Simulation summary

compound & symmetry & case & theory & theoretical smallest direct gap [eV] & measured \\
\hline
Pb2S3SeZn2 & P3m1 & - & DFT-PBEsol & 1.185 & - \\
AlBiFe2O6 & R3 & (0001) plane strained biaxially by -2.4%, remaining dimensions unchanged & SCAN & 1.437 & - \\
HfO4Sn & P-4m2 & - & WC & 1.791 & - \\
KLaO6Ti2 & Amm2 & - & DFT-PBEsol & 2.093 & - \\
AgCu5I6 & Pm & +0.75% uniaxial strain along [010] & HSE06+D3(BJ) & 2.494 & - \\
SnSi3C4 & P-43m & at 12 GPa & GW (G0W0 from PBE) & 2.556 & - \\
Hf3GeO8 & P-4m2 & on the lattice of Hf3ZrO8 & GW (G0W0 from PBE) & 1.961 & - \\
Li2YBiS4 & C2/m & - & GW (G0W0 from PBEsol) & 3.309 & - \\
Ga3Ru & P42/mnm & - & DFT (LDA) & 0.678 & - \\
ordered CdS0.5Se0.5 & P-4m2 & -2% axial strain in the [100] direction & HSE06@PBE & 1.438 & - \\
AuCl3In2 & P-3m1 & - & DFT-HSE06 & 1.989 & - \\
Sb2S3 & C2/m & -3% uniaxial strain along [100] & PBE0@PBE & 2.056 & unstrained Sb2S3 (Pnma): smallest direct gap = 1.72 eV (single crystal, optical absorption) \\
GaAlAs2 & P3m1 & - & HSE06@PBE & 1.601 & - \\
ordered Sn0.125Si0.375Ge0.5 & P-4m2 & - & HSE06@PBE & 0.898 & - \\
InN3ScY & I4mm & ε_biax = +4.5% in the (110) plane & DFT (LDA) & 0.402 & - \\
AuKO6Se & P312 & - & HSE06@PBE & 2.947 & - \\
antifluorite Rb2Se & Fm-3m & - & DFT-r2SCAN & 2.504 & - \\
PPbSe3 & P21/c & - & HSE06@PBE & 2.551 & - \\
zinc-blende AlP & F-43m & -0.8% biaxial strain in the (001) plane & PBE+D3(BJ) & 3.378 & unstrained AlP (zincblende, F-43m): smallest direct gap = 3.62 eV (298 K) \\
ordered Ga0.5Al0.5N & P3m1 & ε_biax = -0.8% in the (11-20) plane & GW (G0W0 from PBE) & 3.968 & - \\
Ni3Pd3Rb4S8 & C2 & ε_biax = +1% in the (001) plane & DFT-HSE06 & 2.434 & - \\
WMoTe4 & P-6m2 & -3% biaxial strain in the (0001) plane & HSE06@PBE & 1.492 & - \\
BeCdSeTe & Pmm2 & - & rSCAN & 1.560 & - \\
NaAg2SbTe4 & I-42m & - & B3LYP & 1.232 & - \\